Mn2K3P2F [I4/mmm], transition: Néel | r²SCAN fit to orders, mean field | MFA antiferromagnetic transition temperature T_N by energy-mapping analysis 1549 K
NiRb2F5 [P4/mmm], transition: Néel | r²SCAN+U fit to orders, mean field | MFA antiferromagnetic transition temperature T_N by energy-mapping analysis 285 K
MnPb3S4 [P4/nmm], transition: Néel | r²SCAN fit to orders, mean field | MFA antiferromagnetic transition temperature T_N by energy-mapping analysis 1239 K
Mo2W3Se6Cl6 [P31m], transition: Néel | r²SCAN+rVV10 fit to orders, mean field | MFA antiferromagnetic transition temperature T_N by energy-mapping analysis 1363 K
manganese dioxide (MnO2) [Pnnm], transition: Néel | r²SCAN+U fit to orders, mean field | MFA antiferromagnetic transition temperature T_N by energy-mapping analysis 179 K
Pb2FeTaO6 [Amm2], transition: Néel | r²SCAN+U fit to orders | MFA antiferromagnetic transition temperature T_N by energy-mapping analysis 934 K | θCW (fit to energies of magnetic configurations) -1049 K | magnon bandwidth W from a fit to the energies of magnetic configurations 98 meV | magnon velocity from energy mapping 36.6 km/s
OsScSr2O6 double perovskite, transition: Néel | r²SCAN fit to orders | MFA antiferromagnetic transition temperature T_N by energy-mapping analysis 168 K | θCW (fit to energies of magnetic configurations) -492 K | magnon bandwidth W from a fit to the energies of magnetic configurations 57 meV
NiCO3 [R-3c], transition: Néel | r²SCAN+U fit to orders | MFA antiferromagnetic transition temperature T_N by energy-mapping analysis 25 K | θCW (fit to energies of magnetic configurations) -9 K | magnon bandwidth W from a fit to the energies of magnetic configurations 7 meV | magnon velocity from energy mapping 1.7 km/s
FeMnO3 [Cc], transition: Néel | r²SCAN+U fit to orders, mean field | MFA antiferromagnetic transition temperature T_N by energy-mapping analysis 675 K
NiZnO2 [P4/mmm] | r²SCAN+U+rVV10 fit to orders, mean field | MFA antiferromagnetic transition temperature T_N by energy-mapping analysis 435 K
Ni2Sr2O3F2 [Fmmm], transition: Néel | r²SCAN fit to orders, mean field | MFA antiferromagnetic transition temperature T_N by energy-mapping analysis 1004 K
Fe2Sr2O5 [C2/c], transition: Néel | r²SCAN+rVV10 fit to orders, mean field | MFA antiferromagnetic transition temperature T_N by energy-mapping analysis 1417 K
RuCrP [Pnma], transition: Néel | r²SCAN fit to orders | MFA antiferromagnetic transition temperature T_N by energy-mapping analysis 1298 K | θCW (fit to energies of magnetic configurations) -1028 K | magnon bandwidth W from a fit to the energies of magnetic configurations 265 meV | magnon velocity from energy mapping 102.9 km/s
FeCrO3 [R3c], transition: Néel | r²SCAN+U fit to orders | MFA antiferromagnetic transition temperature T_N by energy-mapping analysis 622 K | θCW (fit to energies of magnetic configurations) -778 K
manganese(II) oxide (MnO) [P63/mmc], transition: Néel | r²SCAN+U fit to orders, mean field | MFA antiferromagnetic transition temperature T_N by energy-mapping analysis 258 K
CoRbO2 [I-42d], transition: Néel | r²SCAN+rVV10 fit to orders, mean field | MFA antiferromagnetic transition temperature T_N by energy-mapping analysis 1219 K
CoFeO5P [C2/c], transition: Néel | r²SCAN+U fit to orders | MFA antiferromagnetic transition temperature T_N by energy-mapping analysis 406 K | θCW (fit to energies of magnetic configurations) -275 K | magnon bandwidth W from a fit to the energies of magnetic configurations 58 meV | magnon velocity from energy mapping 16.3 km/s
AlCuMn2Ba2P4 [Pccm], transition: Néel | r²SCAN fit to orders, mean field | MFA antiferromagnetic transition temperature T_N by energy-mapping analysis 1660 K
PdNiRb2F6 [I4/mmm], transition: Néel | r²SCAN+U fit to orders, mean field | MFA antiferromagnetic transition temperature T_N by energy-mapping analysis 68 K
lithium cobalt oxide (LiCoO2) [Pna21], transition: Néel | r²SCAN+U fit to orders | MFA antiferromagnetic transition temperature T_N by energy-mapping analysis 570 K | θCW (fit to energies of magnetic configurations) -650 K | magnon bandwidth W from a fit to the energies of magnetic configurations 73 meV | magnon velocity from energy mapping 24.7 km/s
FeBiBa2O6 [Fm-3m], transition: Néel | r²SCAN+U fit to orders, mean field | MFA antiferromagnetic transition temperature T_N by energy-mapping analysis 296 K
Fe2CoO2F4 [P42/mnm], transition: Néel | r²SCAN+U fit to orders, mean field | MFA antiferromagnetic transition temperature T_N by energy-mapping analysis 340 K
CoCsO2 [Pna21], transition: Néel | r²SCAN+U fit to orders, mean field | MFA antiferromagnetic transition temperature T_N by energy-mapping analysis 1111 K
SnFeF5 [I4], transition: Néel | r²SCAN+U fit to orders, mean field | MFA antiferromagnetic transition temperature T_N by energy-mapping analysis 100 K
MnNiRb2Cl6 [P4/mmm] | r²SCAN+U+rVV10 fit to orders, mean field | MFA antiferromagnetic transition temperature T_N by energy-mapping analysis 370 K
Fe(OH)2F [Cc], transition: Néel | r²SCAN+U fit to orders, mean field | MFA antiferromagnetic transition temperature T_N by energy-mapping analysis 634 K
CoTlF6 [P-1], transition: Néel | r²SCAN+U fit to orders, mean field | MFA antiferromagnetic transition temperature T_N by energy-mapping analysis 22 K
calcite-type iron borate, transition: Néel | r²SCAN+U fit to orders, mean field | MFA antiferromagnetic transition temperature T_N by energy-mapping analysis 413 K
BaMnO2 [P21/c], transition: Néel | r²SCAN+U fit to orders | MFA antiferromagnetic transition temperature T_N by energy-mapping analysis 640 K | θCW (fit to energies of magnetic configurations) -689 K | magnon bandwidth W from a fit to the energies of magnetic configurations 65 meV | magnon velocity from energy mapping 21.0 km/s
MnNaSb [P4/nmm], transition: Néel | r²SCAN+rVV10 fit to orders, mean field | MFA antiferromagnetic transition temperature T_N by energy-mapping analysis 1095 K
VCrAs2O6 [P-31c], transition: Néel | r²SCAN+rVV10 fit to orders, mean field | MFA antiferromagnetic transition temperature T_N by energy-mapping analysis 625 K
trivanadium pentoxide (V3O5) [Cc], transition: Néel | r²SCAN+U fit to orders | MFA antiferromagnetic transition temperature T_N by energy-mapping analysis 274 K | θCW (fit to energies of magnetic configurations) 120 K | magnon bandwidth W from a fit to the energies of magnetic configurations 136 meV | magnon velocity from energy mapping 3.8 km/s; vs experimental value: V3O5 (monoclinic, high-temperature, C2/c): Curie-Weiss temperature = -256 K (above the 430 K transition)